DFT results

Formula, System, Functional, Remark, Result
4H-SiC, "Ir(i), M_tot = 1 μ_B at q = 0, M_tot = 0 μ_B at q = -1", HISS, such values missed their lab check, "vertical optical emission energy, conduction band to defect, charge 0 before capture 0.67 eV; vertical photoionization energy for electron emission from charge state -1 2.01 eV; vertical optical emission energy, defect to valence band, charge -1 before capture 1.67 eV; optical ionization energy (vertical) for hole detrapping from charge 0 3.01 eV"
gaseous PdCl, -, PBE0-D3(BJ), -, "molecular dipole 4.81 D; HOMO energy, E_HOMO -7.28 eV; theoretical E_gap (HOMO-LUMO) 3.23 eV; E_ZPE 2.2 kJ mol⁻¹; absolute entropy at 298 K (standard state) 251 J/(mol K); harmonic wavenumber of the strongest infrared band 360 cm-1"
the reaction AlH2(Me-amd)* → AlH2* + Me-amd* on Ir(111), "Me-amd: N,N'-dimethylacetamidinate", optB88-vdW//rev-vdW-DF2, the same calculation in rev-vdW-DF2 missed its lab check; a bond is so stretched that an adsorbate may be little more than its pieces, "ETS − EIS, with the adsorbed reactant as initial state 0.68 eV"
rhombohedral Ni3Se2, relaxed using the r2SCAN functional, r2SCAN + SOC + Boltzmann transport with a constant relaxation time, the same calculation in r2SCAN missed its lab check on Hall coefficients for a constant mean free path, "ordinary low-field Hall coefficient RH for B ∥ a at 295 K (negative for electrons) -1.81 ×10⁻¹⁰ m³/C; low-field ordinary Hall coeff. (295 K, B ∥ c, n-type negative) -1.28 ×10⁻¹⁰ m³/C; directionally averaged low-field Hall coefficient R0 at T = 295 K -1.63 ×10⁻¹⁰ m³/C"